First-principles data

| crystal | space group | system | theory | remark | magnetic moment per atom [μB/atom] |
|---|---|---|---|---|---|
| CuV2O4 | Fd-3m | - | WC | not the ground state | 0.40 |
| MnMoN2 | P63/mmc | - | HSE06 | not the ground state | 1.25 |
| LaEr2In | P4/mmm | - | LDA (VWN) | - | 1.20 |
| full-Heusler MnRh2Sb | Fm-3m | - | optB86b-vdW | - | 1.18 |
| Fe2Ni3Pt | P4/mmm | - | r²SCAN | - | 1.40 |
| Ca3MnCuO5 | Imm2 | - | LDA+SOC | - | 0.37 |
| LaPdMnGe2 | I-4m2 | at 10 GPa | LDA | - | 0.00 |
| AgPtNiZn | I-4m2 | fixed MgPtNiZn cell | LDA (VWN) | - | 0.00 |
| Mg2Ru2O8ClF | Cm | - | rev-vdW-DF2 | - | 0.14 |
| HfCo2Ag | P4/mmm | - | rSCAN | - | 0.22 |
| FePd2Cu | P4/mmm | -0.75% uniaxial strain along [001] | rev-vdW-DF2 | - | 0.87 |
| FeGeO3 | Pmma | - | rVV10 | - | 0.81 |
| TaVPt6 | Cmmm | +2.4% biaxial strain in the (001) plane | MS-PBEl | - | 0.15 |
| NiSbO2 | C2221 | - | PBEsol | - | 0.26 |
| Ba2RuZnO6 | Fm-3m | - | PBEsol+SOC | not the ground state | 0.20 |
| BaMn2Sn2 | I4/mmm | - | SCAN+rVV10 | - | 0.00 |